First-principles data

A B<sub>C</sub> center in zinc-blende SiC (net spin 2 μB at charge +1 and 1 μB at charge 0) was studied in HISS (remark: such values missed their lab check), where its emission width at 0 K (electron capture at charge +1) equals 0.47 eV.
Within r2SCAN, the O<sub>N</sub>-B<sub>Si</sub> complex in beta-Si<sub>3</sub>N<sub>4</sub> (on the N site with 3 Si neighbours at a mean 1.74 Å, net spin 1 μB at charge -1 and 0 μB at charge -2, in a metastable form at charge -2) (remark: one charge is never the lowest (negative U); the pair isn't bound at some charges; such values missed their lab check) is found to have an emission width at 0 K (hole capture at charge -2) of 0.82 eV.
A Zr<sub>Y</sub> center in cubic Y<sub>2</sub>O<sub>3</sub> (space group Ia-3, cubic) (on the Y site with 6 O neighbours at a mean 2.28 Å, net spin 1 μB at charge 0 and 0 μB at charge -1, in a metastable form at charge -1) was studied in HSE06 (remark: a lower electronic state was found; the host also self-traps holes; such values missed their lab check), where its emission width at 0 K (hole capture at charge -1) equals 0.50 eV.
Within HISS, an Au<sub>Ge</sub> center in tetragonal GeO<sub>2</sub> (net spin 1 μB at charge 0 and 2 μB at charge -1) (remark: such values missed their lab check) is found to have an emission width at 0 K (hole capture at charge -1) of 0.69 eV.